InGaZnO4 in a low-density amorphous state at 4.75 g/cm³, O atom (bonded to 2 In and 1 Ga; 3.99 Å from the defect) at interstitial H (charge -1; as a hydroxyl; nearest metals Ga at 2.4 Å, Zn at 2.6 Å, In at 2.6 Å, Ga at 3.0 Å and Ga at 3.1 Å); LAK on r2SCAN geometries (remark: such values missed their lab check; a learned potential made the glass; metals trap two of the electrons, and in HSE06 such forms are almost never as stable as charge +1; includes a lasting rearrangement of the glass); ¹⁷O quadrupole coupling constant (C_Q) 3.58 MHz